DFT results

We ran transition-state theory on rev-vdW-DF2//r2SCAN+rVV10 on MoCl5 adsorbed on a full inhibitor layer of phenylphosphonic acid (bound by PhPO3H2 + OH* → PC6H6O3* + H2O; 3.4 per nm²) on amorphous SiO2 with 4.1 OH per nm² (1.45 nm² cell, gas at 10 Pa) (remark: not checked against measurements; one patch of a glass that a learned potential made; the slab has a lower form; with estimated vibrations) and found that its lg θ_eq for molecular adsorption at 400 °C, with no reactions considered is -9.5.